First-principles data

formula  symmetry  case  method  remark  result
Hf4CuZn  P4/mcc  (101) surface, 7.9 Å film  HSE06  -  density of states within about 0.2 eV of the Fermi level 0.727 states/eV per atom
TaVGe  P4/nmm  neutral Ge-on-V antisite, 24-atom cell, from the pure elements  WC  doubtful: it includes the strain energy of another functional's geometry  defect formation energy 1.37 eV
RhCo2  P4/nmm  (100) face, film 6.5 angstroms in thickness  optPBE-vdW  -  net moment 1.21 μB/atom
4H(a)-tantalum(IV) selenide  -  palladium dopant on a tantalum site (site 1 of 3), 1 of 16 replaced  optB88-vdW  doubtful: it includes the strain energy of another functional's geometry  substitution energy 1.74 eV
Y8SbAs3Te4  R-3m  neutral interstitial yttrium, 32-atom supercell, referenced to the pure elements  r2SCAN  -  defect formation energy 4.76 eV
Ag3Zn4Al4  P-1  (100) face, film 9.4 angstroms in thickness  HSEsol  -  density of states within about 0.2 eV of the Fermi level 0.279 states/eV per atom
Pd8Cd3Ga  P1  -  PET-OMat-S (machine-learned potential)  -  shear modulus (Hill average) 31.53 GPa; Young's modulus (Hill average) 87.21 GPa; highest zone-centre vibration of the computed cell 194.4 cm⁻¹; energy of mixing from Pd2Cd and Pd2Ga in the C2/m structure 1.467 meV/atom; Poisson's ratio (Hill average) 0.383; longitudinal speed of sound in a polycrystal 3.960 km/s
HfRhCoGa  F-43m  (110) face, film 8.6 angstroms in thickness  PBEsol  -  mean distance to the nearest neighbour 2.542 Å; distance between the film's outermost nuclei 6.710 Å; shortest distance between two atoms 2.460 Å